r²SCAN+DMFT at 600 K with a fixed double counting, paramagnetic, from the conductivity under 0.5 eV gives Heusler MnCo2Si (Fm-3m) (double counting: fixed, bands: r2scan, kelvin: 600, wavelength: 5000) a plasma energy from the DMFT conductivity integrated up to 0.5 eV of 3.30 eV.
DFT-HSE06 predicts that Ag2InGaO4 (C2/m) has a theoretical band gap Eg of 1.8 eV.
DFT-r2SCAN gives Cu2BaGeS4 (P3_121) a lattice contribution to the thermal conductivity at 300 K, maximized over direction (Boltzmann equation, r2SCAN functional) of 1.86 W/(m·K).
G0W0@r²SCAN (with r²SCAN's spin-orbit coupling added) predicts that SiTe2 (I-42d) has a theoretical direct bandgap Eg,dir (G0W0 with SOC) of 1.79 eV and a theoretical ΔEg (direct minus fundamental, SOC-corrected G0W0) of 0.40 eV.
DFT-r2SCAN predicts that the (0001) surface of Zr6NiGa2 (P-62m) has an E_surf of 1.8 J/m^2.
DFT-r2SCAN gives Rh6SrAs4 (P-6m2) a modulus of rigidity of 67 GPa and a Young's modulus E of 178 GPa.
r²SCAN+rVV10 predicts that Nd4AsTe3 (Cmmm) has an enthalpy of formation of -1.8 eV per atom.
DFT-HSE06 gives rock-salt BaO a theoretical Eg (direct) of 3.30 eV, a crystal density of 6.02 g/cc and an energy above the convex hull of competing phases of -498 meV per atom. As measured, it has a smallest direct gap of 3.98 eV (NaCl type, single crystal, 2 K, direct gap at X point) and a density of 5.992 g/cm³ (rock salt, 298 K, X-ray density).